PBEsol ΔSCF on r2SCAN+rVV10 geometries predicts that a surface Hf atom (bonded to 4 F and 4 O; 2.3 Å below the adsorbate-free surface's top heavy atom) beside intact adsorbed iPrOH on fluorinated (-111) face of monoclinic-phase HfO2 carrying 18.3 fluorine atoms per square nanometer (surface coverage 0.76 nm⁻²) (remark: its lab check passed, but had no case like this; the surface is metastable, as it has a lower form; a bond of the surface opens; less sure for a transition metal in a compound) has an EB(Hf 4f7/2) − EB(substrate Hf 4f7/2) of 0.99 eV.